First-principles data

We ran r²SCAN on Li2O2Pd (Immm, no. 71) and found that its E_f is -1.5 eV per atom.